Computed values

| compound | symmetry | theory | remark | magnetic moment per atom [μ_B/atom] |
|---|---|---|---|---|
| (NO2)SbF6 | Cmmm | optB86b-vdW | - | 0.0 |
| Mg31ZrC48 | Cm | r²SCAN | - | 0.0 |
| BiInTe | P21/m | r²SCAN | - | 0.0 |
| zirconium titanium nitride ZrTi3N4 | Pm-3m, cubic | r²SCAN | - | 0.0 |
| Mg5Ti13O30 | Pm | r²SCAN | the magnetic order is undecided | 0.0 |
| scandium platinum silicide Sc3PtSi3 | Pnma, orthorhombic | r²SCAN | - | 0.0 |
| Fe5Ni | Cmmm | r²SCAN | - | 2.4 |
| PrNiBi intermetallic | F-43m, cubic | HSE | 4f moments left out | 0.0 |
| potassium thallium praseodymium telluride K3TlPr4Te8 | R-3m, rhombohedral | r²SCAN+rVV10 | 4f moments left out | 0.0 |
| strontium silver tin oxide Sr3AgSn12O16 | P1, triclinic | r²SCAN | - | 0.0 |
| Sr2MgBi2 intermetallic | Cmc2_1, orthorhombic | r²SCAN+rVV10 | - | 0.0 |
| glaserite-type Rb3NaRu2O8 | - | r²SCAN | - | 0.0 |
| copper zinc germanide Cu6ZnGe | P-6m2, hexagonal | optB86b-vdW | - | 0.0 |
| lanthanum bismuth oxide La3Bi5O12 | I-43m, cubic | HSE | - | 0.0 |
| Te2O3F2 | P-1, triclinic | r²SCAN+rVV10 | - | 0.0 |
| titanium selenide TiSe5 | Cmcm, orthorhombic | r²SCAN+D4 | - | 0.0 |